Calculated properties

Ge3Si3N8 (P-6), -1% biaxial strain in the (0001) plane by DFT-PBEsol -> calculated energy gap 3.16 eV
HfZr2SiO8 (Pmm2), on the lattice of HfZr2TiO8 by DFT-PBE -> calculated energy gap 1.25 eV